Simulation summary

We ran r2SCAN+rVV10 on Rb4SrAs2 (space group Pnma) and found that its net spin moment is 0.00 μ_B/atom.